{"compound": "ordered Si0.5Ge2.5N4", "space_group": "Pm, monoclinic", "system": "aluminum-on-germanium substitution (site 3 of 5), 1 out of 10", "method": "GGA-PBEsol", "substitution energy [eV]": -1.03}
{"compound": "ZnHfO3", "space_group": "R3c, rhombohedral", "method": "SevenNet-l3i5 (machine-learned potential)", "bulk modulus [GPa]": 146}
{"compound": "ordered Mg0.75Zn0.25O(11-20) slab", "space_group": "R-3m, rhombohedral", "system": "t_film = 4.5 Å", "method": "GGA-PBE", "ionization energy [eV]": 4.34}
{"compound": "In4AsN3", "space_group": "Pm-3m", "method": "PET-OMAD-S (machine-learned potential)", "volume [Å³/atom]": 15.4}